First-principles data

Q: What does r²SCAN give for RbLuTa2O7 in R3, #146?
A: The calculated bandgap is 4.63 eV.